First-principles data

1. 4H-SiC, B substitutional on Si (B_Si), 4H polytype, charge 0, spin 1/2, on the hexagonal site of Si, about Cs symmetry, nucleus: C with 1 B at 1.65 Å and 3 Si at 1.91 to 1.92 Å, 3.12 Å from the atom with the most spin, mean of 2 alike: DD-PBE0 on HSE06 geometries ¹³C Fermi contact term a 7.12 MHz, dipolar ¹³C hyperfine coupling constant T (A∥ = a_iso + 2T) 4.55 MHz, spin density integrated over the atom's Voronoi cell 0.040 electrons
2. gaseous Al(CH3)2Cl: PBE0-D3(BJ) aluminum-carbon bond length (central atom to ligand atom) 1.941 Å, aluminum-chlorine bond length (central atom to ligand atom) 2.114 Å, IAO charge on the central Al 1.14 e, atoms-in-molecules (AIM) charge of the central Al 2.31 e
3. Ti2AlN in #194, Co substitutional on Ti (Co_Ti): PBEsol on r2SCAN geometries Co site moment, m(Co) 0.58 μB
4. SiClCH3 adsorbed on Si-terminated ZrSi2(021) (axes c < a < b): rev-vdW-DF2 nearest-neighbour distance from adsorbate Si to surface Si 2.42 Å, shortest interfacial Si–Zr bond, adsorbate Si to surface Zr 3.29 Å, C–H bond length in the adsorbate 1.10 Å, C–Si bond length in the adsorbate 1.88 Å, Si–Cl bond length in the adsorbate 2.13 Å
5. MgO in #225, As substitutional on O (As_O), charge state +1, 2 unpaired electrons, free-carrier scattering neglected, defect concentration 1 × 10²⁰ cm⁻³: PBEsol (partly with r2SCAN force constants) + T-matrix and Boltzmann transport (remark: the same calculation in r2SCAN missed its lab check on dopants that give free carriers; the defect's scattering is probably a little low; leaves out scattering by the defect's spin or reorientation) loss of lattice thermal conductivity (LTC) at room temperature 38 %, added lattice thermal resistivity Δ(1/κL) at room temperature 11 m K/kW
6. gas-phase dissociation c-C2H4O → C2H3O (SMILES [CH]1CO1) + H, parent molecule: ethylene oxide: PBE0-D3(BJ)//ωB97X-D3(BJ) (remark: not checked against measurements) bond dissociation energy D_0 4.27 eV
7. an N dangling bond (backed by two Si) near the interface of SiO2 on Si3N4, 6.0 Å into the amorphous Si3N4 from interface 2: hybrid DFT (HSE06) (remark: one site in one model) net spin moment of the cell at charge -1 0.00 μB, distance from the N atom to its nearest bonded neighbor, Si, in the -1 charge state 1.629 Å, partial charge of the nitrogen atom from intrinsic atomic orbitals, charge state -1 -1.17 e
8. clean (100) surface of silicon with p(2×2) ordering of buckled dimers, N atom (bonded to 2 H and C, and to Si of the surface) of intact adsorbed MeNH2, adsorbate coverage of 0.85 per nm²: PBEsol ΔSCF on r2SCAN+rVV10 geometries EB(N 1s) (adsorbate-free surface E_vac = 0, calibrated to one experimental line) 406.48 eV